Calculated properties

1. isolated slab with 6 metal-atom layers built from bulk ferroelectric Pca21 ZrO₂ in the (100) orientation, polar axis c, 1×2 cell, bare, doped with 2 In for Zr and 1 O vacancy per 51 Å² cell, dopants in the outermost cation layer: r2SCAN on r2SCAN+rVV10 geometries (remark: the same calculation in r2SCAN+rVV10 missed its lab check; the doped film is only metastable; the doped film is only metastable with the dopants in the middle; includes a rearrangement of a face with the dopants in the middle) segregation energy of In from the film's middle, negative if favorable -0.541 eV per In
2. a free-standing (100) film of 6 cation layers cut from polar orthorhombic (Pca21) HfO2, polar axis c, 1×2 cell, bare, doped with 2 In for Hf and 1 O vacancy per 51 Å² cell, dopants in the outermost cation layer: PBEsol on r2SCAN+rVV10 geometries (remark: the same calculation in r2SCAN+rVV10 missed its lab check; the doped film is only metastable; the doped film is only metastable with the dopants in the middle; includes a rearrangement of a face with the dopants in the middle) segregation energy of In from the film's middle, negative if favorable -0.695 eV per In
3. unsupported w-ZnO(0001) film (P6_3mc, 7 cation layers), 2×2 cell, with 2 × (OH⁻ added on the positive face and H⁺ added on the negative face), doped with 1 In for Zn and 1 N for O per 36 Å² cell, dopants in the outermost cation layer at the polarization's negative face: r2SCAN+rVV10 (remark: this method missed its lab check) segregation energy of In from the film's middle, negative if favorable -1.138 eV per In